Computed values

[r2SCAN+rVV10] freestanding anatase (I41/amd) TiO2 (101) slab with 6 cation layers, 2×1 cell, bare, doped with 2 N for O and 1 O vacancy per 39 Å² cell, dopants in the outermost cation layer (remark: not checked against measurements): mean number of cations bound to N = 3, ⟨d_bond⟩ of N = 1.910 Å, average Bader charge of N = -1.38 e, shortest N–N distance = 2.93 Å, min. V_O–N spacing = 2.18 Å, mean bond-vector change far from the dopant atoms = 0.01 Å
[r2SCAN+rVV10] unsupported (001) nanosheet comprising 6 cationic layers of antipolar Pbca-HfO2, indexed on a 10.0 × 5.2 × 5.0 Å cell, bare, doped with 2 N for O and 1 O vacancy per 52 Å² cell, dopants in the second cation layer (remark: not checked against measurements; includes a move of the O vacancy to the surface): mean number of cations bound to N = 4, ⟨d_bond⟩ of N = 2.135 Å, average Bader charge of N = -1.69 e, shortest N–N distance = 4.76 Å, min. V_O–N spacing = 2.33 Å, mean bond-vector change far from the dopant atoms = 0.03 Å